formula & symmetry & case & theory & remark & result & expt. \\
\hline
vanadium disilicide & I4/mmm, #139 & - & PBE & - & calculated density 4.587 g/cm3; average nearest-neighbour interatomic distance 2.573 Å; a 3.149 Å; c 7.821 Å; average V-site bond length (10 nearest neighbors) 2.582 Å & VSi2 (C40, P6222): density = 4.62 g/cm³ \\
Mg2Hg4S5Se & P3m1 & - & HSE06@PBE & - & calculated energy band gap 0.96 eV & - \\
zinc aluminate & I4/mmm, #139 & - & r2SCAN & - & average DOS within approximately ±0.2 eV of the Fermi level 0.082 states/eV per atom & - \\
Al$_{2}$AsSb & R3m, #160 & +4.5% shear strain between [1-100] and [0001] & PBE+D3(BJ) & without LO-TO splitting & highest optical phonon frequency at Γ 361 cm-1 & - \\
TaRuN2 & P-6 & - & MACE-MPA-0 (machine-learned potential) & - & cell volume per atom 10.8 A^3/atom & - \\
Th$_{2}$N$_{2}$Se & I4/mmm, #139 & - & PBEsol & - & static k value 42.5 & - \\
Ge$_{2}$SiC & P$\bar{4}$m2, #115 & - & GFN1-xTB (tight binding) & - & cell volume per atom 18.0 A^3/atom & - \\
NiMo$_{3}$ & Pm$\bar{3}$m, #221 & - & MACE-MPA-0 (machine-learned potential) & - & cell volume per atom 14.4 A^3/atom & - \\
TaOBr3 & C2/m & - & rVV10 & - & calculated minimum direct band gap 1.903 eV & - \\
Zn$_{4}$CdSSe$_{4}$ & R3m, #160 & -1.5% uniaxial strain along [0001] & PBE & - & strain energy 1.581 meV per atom; uniaxial stress (+ tensile, − compressive) -1.330 GPa & - \\
GeSiO$_{4}$ & Cmmm, #65 & +3.38% shear strain between [001] and [100] & HSE06 & - & calculated minimum direct band gap 5.114 eV & - \\
In$_{3}$AgNi & P3m1, #156 & +1% biaxial strain in the (10-10) plane & PW91 & - & average DOS within approximately ±0.2 eV of the Fermi level 0.302 states/eV per atom & - \\